Ni₃Cu₃Sn₂ (R-3m), at 7.5 GPa by PBE => volume per atom 13.1 Å³ per atom
InGa₂P₃ (P3m1) by PW91 (remark: doubtful: it includes the strain energy of another functional's geometry) => ΔE_f -0.34 eV/atom